Relaxed structures from a DFT study of these cases:
- an O vacancy with added Cl near the interface of amorphous HfO2 on monolayer MoS2
- an O vacancy near the interface of amorphous HfO2 on monolayer MoS2

They can include metastable forms and reference structures, such as a clean host or a free molecule. Learned potentials proposed many of the starting structures, and made any amorphous part.

A periodic cell (ClH8Hf46Mo16O95S32, charge +1), relaxed in HSE06+D3(BJ):
198
Lattice="12.6898 0 0 0 10.9897 0 0 0 19.6023" pbc="T T T"
S 1.206 1.463 1.448
S 4.383 1.474 1.44
S 10.729 6.947 1.449
S 1.205 6.966 1.432
S 2.811 9.721 1.433
S 12.32 9.717 1.422
S 7.57 1.477 1.452
S 10.73 1.489 1.492
S 2.788 4.214 1.46
S 5.977 4.212 1.458
S 9.16 4.206 1.49
S 12.311 4.207 1.463
S 4.379 6.982 1.463
S 7.562 6.962 1.459
S 5.977 9.716 1.471
S 9.147 9.742 1.476
Mo 12.312 0.536 2.986
Mo 2.797 0.553 2.979
Mo 5.98 0.556 2.98
Mo 9.139 0.567 3.012
Mo 1.208 3.296 2.996
Mo 4.387 3.304 2.984
Mo 7.556 3.303 3.001
Mo 10.741 3.31 3.034
Mo 9.142 6.049 3
Mo 12.324 6.047 2.986
Mo 2.796 6.06 2.973
Mo 5.969 6.05 2.989
Mo 1.219 8.797 2.962
Mo 4.386 8.806 2.992
Mo 7.553 8.792 2.992
Mo 10.748 8.789 2.967
S 1.186 1.439 4.493
S 4.403 1.459 4.496
S 7.542 1.474 4.54
S 2.804 4.247 4.505
S 5.963 4.223 4.528
S 12.338 4.234 4.547
S 1.225 6.975 4.513
S 4.38 6.97 4.522
S 7.549 6.968 4.53
S 10.734 6.968 4.514
S 2.792 9.713 4.519
S 5.973 9.717 4.535
S 9.153 9.687 4.496
S 12.333 9.685 4.496
S 10.729 1.457 4.56
S 9.134 4.227 4.553
H 9.007 10.101 6.674
Cl 2.704 2.286 6.845
H 11.354 7.464 6.824
H 8.992 3.404 7.155
O 11.917 10.69 7.247
O 12.17 7.542 7.327
H 6.307 5.416 7.444
O 9.165 10.751 7.362
Hf 10.707 1.194 7.531
O 12.068 2.565 7.452
O 6.739 6.274 7.565
O 1.535 4.772 7.719
O 3.61 6.593 7.666
O 8.946 2.799 7.909
O 5.327 3.87 7.861
O 4.298 9.785 7.911
O 1.921 9.789 7.997
O 5.151 1.064 8.322
Hf 3.588 4.72 8.319
O 11.021 5.005 8.374
Hf 12.642 9.315 8.394
Hf 3.129 0.437 8.455
O 7.571 8.961 8.517
Hf 0.909 2.973 8.592
Hf 0.06 5.902 8.592
Hf 6.601 2.584 8.696
Hf 3.24 8.195 8.667
Hf 5.996 10.187 8.904
O 1.265 7.564 9.085
O 7.496 0.647 9.272
O 1.175 1.119 9.27
Hf 7.215 7.019 9.273
O 10.473 0.716 9.432
O 10.728 8.836 9.407
Hf 9.119 10.044 9.417
O 9.118 6.415 9.46
O 2.908 3.177 9.601
O 7.505 4.359 9.588
Hf 9.627 4.392 9.646
O 5.304 8.05 9.588
O 0.512 4.319 9.978
O 3.722 5.489 10.206
O 0.425 9.755 10.344
O 3.204 0.124 10.386
O 12.214 6.576 10.495
O 5.969 2.515 10.556
O 11.133 3.186 10.628
O 3.063 8.253 10.773
O 5.796 10.542 10.83
O 8.474 8.533 10.874
O 8.573 2.622 11.04
Hf 10.228 7.348 10.964
O 6.505 6.186 11.095
Hf 1.186 0.501 11.22
Hf 0.864 8.005 11.203
Hf 10.325 1.547 11.339
Hf 4.634 6.945 11.31
O 8.899 10.915 11.327
O 10.264 5.343 11.403
Hf 7.129 1.042 11.458
Hf 2.993 3.951 11.522
Hf 6.875 4.134 11.593
Hf 12.191 4.7 11.749
Hf 4.073 10.148 11.95
O 1.537 5.328 12.027
O 1.826 2.264 12.114
O 11.648 8.286 12.149
O 12.075 0.747 12.201
O 4.924 4.201 12.326
O 5.25 8.553 12.512
O 2.058 10.188 12.48
Hf 8.289 9.276 12.791
O 9.307 7.381 13.011
O 1.521 7.838 13.044
O 4.556 0.601 13.102
O 6.895 2.403 13.069
O 8.231 4.65 13.06
O 3.779 6.506 13.136
O 7.153 10.851 13.197
O 9.843 1.674 13.314
O 12.327 3.535 13.408
O 12.192 6.106 13.63
O 9.976 9.815 13.552
O 2.84 3.969 13.721
Hf 1.837 6.04 14.007
Hf 11.078 7.932 14.081
Hf 11.214 0.339 14.154
Hf 1.355 2.561 14.172
O 6.062 5.92 14.197
Hf 8.578 2.995 14.314
Hf 8.093 6.265 14.421
Hf 5.047 7.69 14.357
O 7.211 8.288 14.407
Hf 1.622 9.411 14.405
Hf 5.947 0.869 14.484
Hf 4.692 4.43 14.484
O 12.283 9.57 14.552
O 1.728 0.5 14.672
O 3.591 9.075 14.819
O 4.833 2.468 15.175
Hf 11.604 4.757 15.2
O 10.038 6.154 15.152
O 0.979 4.534 15.33
O 12.483 1.726 15.368
O 1.379 7.502 15.383
O 10.228 3.25 15.481
O 7.848 4.511 15.529
O 3.495 5.829 15.47
O 7.567 1.765 15.565
O 5.737 10.279 15.682
O 10.23 0.51 15.826
O 9.995 8.68 15.888
O 2.291 2.551 16.12
O 12.031 6.505 16.434
O 5.268 7.782 16.372
O 7.88 6.917 16.49
O 5.322 4.492 16.609
Hf 7.101 8.878 16.597
O 1.676 9.64 16.639
Hf 1.309 0.684 16.727
Hf 3.924 9.481 16.845
Hf 11.266 2.057 17.055
Hf 4.263 2.408 17.126
Hf 10.222 7.089 17.128
O 11.878 4.049 17.171
O 8.117 10.495 17.165
O 3.366 0.493 17.311
Hf 1.262 3.95 17.303
Hf 7.239 5.049 17.346
Hf 0.865 7.692 17.262
O 12.109 0.096 17.429
Hf 10.299 10.159 17.364
Hf 7.782 1.522 17.536
Hf 3.839 5.961 17.456
O 3.091 7.886 17.798
O 5.834 1.528 17.937
O 1.676 5.887 17.852
O 11.664 8.427 17.943
O 0.582 2.18 18.017
O 3.287 3.966 18.042
O 5.674 9.424 18.137
O 9.779 1.239 18.198
O 7.851 3.408 18.151
O 9.207 5.627 18.222
O 9.022 8.489 18.263
O 5.702 6.072 18.514
H 5.854 10.299 18.502
H 9.579 4.846 18.637
H 5.869 6.852 19.047
H 8.901 8.347 19.202

A periodic cell (ClH8Hf46Mo16O95S32, net moment 1 μB), relaxed in HSE06+D3(BJ):
198
Lattice="12.6898 0 0 0 10.9897 0 0 0 19.6023" pbc="T T T"
S 4.397 1.474 1.447
S 1.219 6.965 1.435
S 2.825 9.723 1.437
S 12.337 9.716 1.43
S 1.219 1.46 1.46
S 7.585 1.474 1.46
S 10.747 1.488 1.51
S 2.802 4.211 1.467
S 5.992 4.208 1.466
S 9.179 4.202 1.503
S 12.326 4.202 1.473
S 10.746 6.941 1.458
S 4.393 6.983 1.466
S 7.578 6.959 1.465
S 5.993 9.719 1.478
S 9.165 9.737 1.486
Mo 12.328 0.528 2.994
Mo 2.812 0.553 2.982
Mo 5.992 0.555 2.984
Mo 9.149 0.565 3.019
Mo 1.224 3.294 3.002
Mo 4.399 3.304 2.987
Mo 7.569 3.301 3.005
Mo 10.755 3.31 3.045
Mo 5.98 6.048 2.989
Mo 9.155 6.045 3.006
Mo 12.343 6.043 2.99
Mo 2.81 6.06 2.972
Mo 1.235 8.795 2.963
Mo 4.399 8.808 2.991
Mo 7.561 8.788 2.993
Mo 10.769 8.783 2.97
S 1.203 1.436 4.493
S 4.418 1.46 4.495
S 7.553 1.473 4.541
S 2.821 4.249 4.504
S 5.977 4.224 4.526
S 12.357 4.234 4.549
S 1.244 6.974 4.509
S 4.395 6.971 4.515
S 7.561 6.966 4.526
S 10.752 6.965 4.514
S 2.809 9.712 4.516
S 5.986 9.716 4.533
S 9.168 9.679 4.493
S 12.353 9.678 4.496
S 10.742 1.452 4.569
S 9.147 4.224 4.557
H 9.015 10.104 6.649
H 11.44 7.46 6.738
Cl 2.716 2.288 6.858
H 8.977 3.395 7.142
O 12.199 7.538 7.327
O 11.939 10.696 7.263
H 6.314 5.415 7.426
O 9.181 10.73 7.361
Hf 10.713 1.19 7.499
O 12.068 2.567 7.478
O 6.74 6.27 7.578
O 1.545 4.767 7.728
O 3.624 6.585 7.679
O 8.94 2.804 7.907
O 5.338 3.862 7.871
O 4.309 9.778 7.918
O 1.934 9.781 8.008
O 5.163 1.058 8.327
Hf 3.598 4.711 8.318
O 11.033 5.001 8.382
Hf 12.655 9.309 8.392
Hf 3.142 0.431 8.452
O 7.581 8.952 8.523
Hf 0.92 2.967 8.596
Hf 0.07 5.899 8.589
Hf 6.617 2.579 8.692
Hf 3.252 8.189 8.671
Hf 6.009 10.182 8.903
O 1.28 7.554 9.097
O 7.507 0.639 9.27
O 1.191 1.114 9.275
Hf 7.224 7.012 9.277
O 10.466 0.723 9.415
O 10.743 8.833 9.412
Hf 9.133 10.04 9.407
O 9.128 6.409 9.463
O 2.923 3.175 9.612
O 7.514 4.358 9.595
Hf 9.637 4.385 9.644
O 5.315 8.044 9.595
O 0.525 4.313 9.985
O 3.732 5.486 10.21
O 0.44 9.748 10.347
O 3.219 0.12 10.388
O 12.222 6.57 10.496
O 5.985 2.507 10.557
O 11.143 3.183 10.632
O 3.076 8.25 10.78
O 5.81 10.535 10.831
O 8.486 8.526 10.877
O 8.585 2.614 11.035
Hf 10.238 7.343 10.964
O 6.516 6.181 11.103
Hf 1.202 0.495 11.221
Hf 0.875 7.997 11.206
Hf 10.336 1.538 11.327
Hf 4.645 6.939 11.313
O 8.911 10.907 11.323
O 10.274 5.338 11.405
Hf 7.142 1.035 11.457
Hf 3.001 3.952 11.524
Hf 6.885 4.126 11.595
Hf 12.2 4.697 11.749
Hf 4.085 10.141 11.949
O 1.546 5.33 12.032
O 1.838 2.259 12.118
O 12.086 0.742 12.193
O 11.66 8.279 12.151
O 4.934 4.193 12.327
O 5.262 8.548 12.515
O 2.072 10.185 12.484
Hf 8.298 9.268 12.792
O 9.319 7.375 13.014
O 1.534 7.835 13.048
O 4.571 0.59 13.105
O 6.908 2.395 13.069
O 8.243 4.641 13.06
O 3.789 6.502 13.138
O 7.168 10.846 13.198
O 9.854 1.669 13.306
O 12.34 3.534 13.409
O 9.986 9.81 13.549
O 12.203 6.104 13.637
O 2.849 3.968 13.725
Hf 1.847 6.039 14.013
Hf 11.223 0.337 14.15
Hf 11.086 7.928 14.085
Hf 1.365 2.558 14.174
O 6.073 5.915 14.193
Hf 8.588 2.987 14.317
Hf 8.105 6.257 14.422
Hf 5.06 7.686 14.362
O 7.223 8.279 14.408
Hf 1.633 9.406 14.41
Hf 5.961 0.859 14.491
Hf 4.702 4.428 14.489
O 12.293 9.569 14.546
O 1.739 0.496 14.672
O 3.6 9.065 14.824
O 4.842 2.461 15.171
Hf 11.614 4.753 15.207
O 10.05 6.149 15.155
O 0.99 4.532 15.334
O 12.491 1.721 15.362
O 1.378 7.499 15.388
O 10.24 3.244 15.477
O 7.857 4.504 15.526
O 3.507 5.831 15.472
O 7.579 1.758 15.569
O 5.747 10.266 15.681
O 10.241 0.503 15.819
O 10.009 8.671 15.885
O 2.298 2.547 16.119
O 5.28 7.773 16.372
O 12.039 6.494 16.451
O 7.894 6.905 16.487
O 5.334 4.488 16.597
Hf 7.113 8.863 16.613
O 1.685 9.635 16.639
Hf 1.319 0.679 16.727
Hf 3.937 9.476 16.85
Hf 11.276 2.049 17.055
Hf 4.272 2.405 17.124
Hf 10.231 7.085 17.137
O 8.127 10.49 17.148
O 11.889 4.039 17.169
O 3.377 0.488 17.302
Hf 1.273 3.945 17.309
Hf 0.874 7.688 17.272
O 12.119 0.089 17.417
Hf 7.255 5.038 17.351
Hf 10.308 10.155 17.365
Hf 7.788 1.51 17.548
Hf 3.852 5.958 17.464
O 1.688 5.883 17.848
O 3.097 7.881 17.79
O 5.84 1.528 17.926
O 11.667 8.429 17.937
O 0.59 2.171 18.011
O 3.297 3.963 18.033
O 7.872 3.396 18.137
O 5.684 9.403 18.137
O 9.791 1.221 18.189
O 9.212 5.622 18.219
O 9.019 8.489 18.253
O 5.716 6.041 18.506
H 5.864 10.246 18.567
H 9.57 4.881 18.713
H 5.874 6.71 19.176
H 8.895 8.387 19.199
